Computed values

self-trapped holes (a peroxide at charge +2) in amorphous In-Zn oxide (In:Zn = 5:1) by DFT-HSE06 (remark: a learned potential made the glass; not checked against measurements, and a related check on crystals missed) -> SD of ε(+2/0) over sites at the valence band top 0.26 eV, VBM-referenced (+2/0) transition level standard deviation over sites at the upper edge of the valence band 0.28 eV